formula  theory  remark  bond dissociation energy at 0 K [eV]
the gas-phase dissociation BH2Ph → BH2 + Ph  ωB97M-V//ωB97X-D3(BJ)  not checked against measurements  5.20